Calculated properties

- Sc3InAlN5 in R3m: MACE-MPA-0 (machine-learned potential) second-order elastic constant C44 106.5 GPa, Poisson's ratio (Voigt–Reuss–Hill average) 0.252, longitudinal wave speed c_L in a polycrystal 8.354 km/s, isotropic aggregate V_S 4.809 km/s, Debye temperature derived from elastic moduli 710.6 K
- ZrSSe, sheet, +0.5% biaxial strain in its plane: hybrid DFT (HSE06) (remark: doubtful) conduction band minimum below the vacuum level 4.9 eV